Computed values

At the PBEsol+DMFT level, a Co-for-Sn substitution in cubic tin telluride (1 out of 16) shows a largest persistent d-electron local moment in the paramagnet of 2.913 μ_B and a largest instantaneous d-electron local moment of 2.942 μ_B.

At the PBEsol+DMFT level, the iron titanium silicide FeTi₂Si₂ (space group P4/mbm, No. 127) shows a largest persistent d-electron local moment in the paramagnet of 1.140 μ_B, a largest instantaneous d-electron local moment of 1.979 μ_B and a quasiparticle mass renormalization of 2.418.

According to PBEsol+DMFT, TiSi2-type RuAl₂ has a largest persistent d-electron local moment in the paramagnet of 0.009 μ_B and a largest instantaneous d-electron local moment of 1.405 μ_B.

At the PBEsol+DMFT level, Sc4Ir2Rh (space group R-3m) shows a largest persistent d-electron local moment in the paramagnet of 0.032 μ_B, a largest instantaneous d-electron local moment of 1.164 μ_B and a quasiparticle mass renormalization of 1.004.

At the PBEsol+DMFT level, a Cu-for-Hf substitution in cotunnite hafnium oxide (25% Cu doping) shows a largest persistent d-electron local moment in the paramagnet of 0.088 μ_B and a largest instantaneous d-electron local moment of 0.837 μ_B.

At the PBEsol+DMFT level, Ni4In6BiSb (space group Amm2) shows a largest persistent d-electron local moment in the paramagnet of 0.055 μ_B, a largest instantaneous d-electron local moment of 0.956 μ_B and a quasiparticle mass renormalization of 1.171.

According to PBEsol+DMFT, the (010) facet of chromium gallium antimonide CrGa₂Sb₂ (space group Ibam, No. 72) (17.5 Å thick film) has a largest persistent d-electron local moment in the paramagnet of 2.234 μ_B and a largest instantaneous d-electron local moment of 2.803 μ_B.

According to PBEsol+DMFT, a vanadium-for-As substitution in Cu₃AsS₄ (space group P4̄3m, No. 215) (1 out of 4) has a largest persistent d-electron local moment in the paramagnet of 0.068 μ_B and a largest instantaneous d-electron local moment of 1.823 μ_B.

At the PBEsol+DMFT level, intermetallic MnAgAl₂ (space group P4/mmm, No. 123) shows a largest persistent d-electron local moment in the paramagnet of 2.466 μ_B and a largest instantaneous d-electron local moment of 2.899 μ_B.

At the PBEsol+DMFT level, Pt3NiO8 (space group R-3m) shows a largest persistent d-electron local moment in the paramagnet of 0.244 μ_B and a largest instantaneous d-electron local moment of 1.242 μ_B.

According to PBEsol+DMFT, VSe (space group P63/mmc) (remark: not the ground state) has a largest persistent d-electron local moment in the paramagnet of 2.947 μ_B and a largest instantaneous d-electron local moment of 3.097 μ_B.

At the PBEsol+DMFT level, the (110) surface of Co4ZnGa3 (space group P4/mmm) (4.0 Å film) shows a largest persistent d-electron local moment in the paramagnet of 0.830 μ_B, a largest instantaneous d-electron local moment of 1.542 μ_B and a quasiparticle mass renormalization of 2.406.

At the PBEsol+DMFT level, L12 Mn₃Ge (space group Pm3̄m, No. 221) shows a largest persistent d-electron local moment in the paramagnet of 2.834 μ_B and a largest instantaneous d-electron local moment of 3.198 μ_B.

According to PBEsol+DMFT, the copper bismuth oxide Cu₃BiO₄ (space group Pm3̄n, No. 223) has a largest persistent d-electron local moment in the paramagnet of 0.182 μ_B and a largest instantaneous d-electron local moment of 0.659 μ_B.

According to PBEsol+DMFT, intermetallic Ti₄Zn (space group Fmmm, No. 69) has a largest persistent d-electron local moment in the paramagnet of 0.240 μ_B, a largest instantaneous d-electron local moment of 1.716 μ_B and a quasiparticle mass renormalization of 1.229.

According to PBEsol+DMFT, a Pb-for-Pd substitution in L12 FePd₃ (1 out of 24) has a largest persistent d-electron local moment in the paramagnet of 3.002 μ_B and a largest instantaneous d-electron local moment of 3.108 μ_B.

At the PBEsol+DMFT level, a Zn-for-Cu substitution in copper(III) fluoride (CuF₃) (space group P6₃22, No. 182) (1 out of 6) shows a largest persistent d-electron local moment in the paramagnet of 1.778 μ_B and a largest instantaneous d-electron local moment of 1.835 μ_B.

According to PBEsol+DMFT, intermetallic V₆FeIr (space group Pm3̄, No. 200) has a largest persistent d-electron local moment in the paramagnet of 0.242 μ_B and a largest instantaneous d-electron local moment of 1.861 μ_B.

At the PBEsol+DMFT level, the hafnium zirconium vanadium nitride HfZr₃V₃N₇ (space group R3m, No. 160) shows a largest persistent d-electron local moment in the paramagnet of 1.825 μ_B and a largest instantaneous d-electron local moment of 2.369 μ_B.

At the PBEsol+DMFT level, a P-for-Te substitution in hafnium iron telluride Hf₆FeTe₂ (space group P31m, No. 157) (1 out of 6) shows a largest persistent d-electron local moment in the paramagnet of 0.206 μ_B and a largest instantaneous d-electron local moment of 1.752 μ_B.

According to PBEsol+DMFT, the barium yttrium nickel oxide BaY₂NiO₅ (space group Immm, No. 71) (remark: not the ground state) has a largest persistent d-electron local moment in the paramagnet of 1.842 μ_B and a largest instantaneous d-electron local moment of 1.892 μ_B.

According to PBEsol+DMFT, the chromium tantalum niobium carbide CrTa₂NbC₄ (space group R3m, No. 160) has a largest persistent d-electron local moment in the paramagnet of 1.479 μ_B and a largest instantaneous d-electron local moment of 2.328 μ_B.

At the PBEsol+DMFT level, a Ni-for-Fe substitution (next to 4 Co and 4 Fe) in iron cobalt germanide Fe₂CoGe (space group F4̄3m, No. 216) (1 out of 16) shows a largest persistent d-electron local moment in the paramagnet of 2.484 μ_B and a largest instantaneous d-electron local moment of 2.704 μ_B.

At the PBEsol+DMFT level, the (11-20) surface of Fe5Pt (space group R-3m) (3.9 Å film) (remark: not the ground state) shows a largest persistent d-electron local moment in the paramagnet of 2.796 μ_B and a largest instantaneous d-electron local moment of 2.939 μ_B.